{"compound": "LiEu(SO4)2", "space_group": "P-4n2", "method": "r2SCAN", "magnetic moment [μB per atom]": 0.50}
{"compound": "MgFe₂O₅ (magnesium iron oxide)", "space_group": "Cmcm", "system": "T/K = 300", "method": "r2SCAN+U", "cubic forces at classical thermal displacements percent of harmonic": 16, "four phonon percent of heat carrying phonons scattering": 6, "tunnelling percent of conductivity": 8}